Computed values

Task: estimate the rev-vdW-DF2 result for adsorbed SiH<sub>2</sub>N(CH<sub>3</sub>)<sub>2</sub> on the Mo–Si-terminated t-MoSi<sub>2</sub>(110) surface (t = tetragonal).
Answer: smallest bond length between N of the adsorbate and Si of the surface 2.02 angstrom, smallest bond length between Si of the adsorbate and Mo of the surface 2.52 angstrom, shortest adsorbate-surface Si-Si bond length 2.85 angstrom, intramolecular C–N bond length of the adsorbed species 1.48 angstrom, intramolecular N–Si bond length of the adsorbed species 1.92 angstrom and intramolecular Si–H bond length of the adsorbed species 1.51 angstrom

Q: What does r2SCAN+rVV10 give for SiH2(NHtBu)2 adsorbed on bare β-Si3N4(0001) (coverage 0.67 per nm², intact) (remark: partly dissociated, with a bond stretched by over 18%; the surface is metastable, as it has a lower form; at best metastable, as a reacted form is lower in r2SCAN+rVV10)?
A: The shortest N_ads–Si_surf bond distance is 1.74 angstrom, the shortest Si_ads–N_surf bond distance is 1.75 angstrom, the shortest hydrogen bond (N-H···N), adsorbate H to acceptor is 1.81 angstrom, the largest Δr(Si–N) upon adsorption is 0.446 angstrom, the largest Δr(C–N) upon adsorption is 0.092 angstrom and the largest Δr(N–H) upon adsorption is 0.029 angstrom.

Q: What does rev-vdW-DF2 give for Ti(N(CH3)2)4 adsorbed on Si-terminated C54-TiSi2(111) precovered with 13.2 H per nm² (1.82 nm² cell) (remark: the surface itself rearranges; the layer rearranges into a lower form than its reference; the layer has a lower arrangement that the search missed; the search may have missed a lower arrangement of the layer; may include a further rebuilding of the surface)?
A: The smallest bond length between N of the adsorbate and Si of the surface is 1.93 angstrom, the longest titanium-nitrogen bond length in the adsorbate is 2.20 angstrom and the longest carbon-nitrogen bond length in the adsorbate is 1.49 angstrom.